Simulation summary

With r2SCAN meta-GGA, we obtain for a RuB2 contact to diamond(001) an interface energy of 4.42 J/m².
With r2SCAN+rVV10 with HSE06 band edges, we obtain for the NdScO3(101)/BaZrN2(001) heterointerface (remark: 4f levels left out) a valence offset (film less substrate) of -2.03 eV and a conduction offset (film less substrate) of 2.11 eV.
Calculations on a film of V2AlC(0001) on trigonal GeO2(10-11) with r2SCAN+rVV10 with HSE06 band edges (remark: this method failed a lab check: a barrier's change between two metals on one substrate) yield an electron barrier of 0.21 eV and a hole barrier of 5.22 eV.
Calculations on a Nb(110) contact to ZrS2 monolayer with r2SCAN+rVV10 yield a unrelaxed work of separation of 2.902 J/m², a spacing of 1.872 Å, a work function of the contact of 4.649 eV and a change of vacuum level on adding the sheet of 0.600 eV.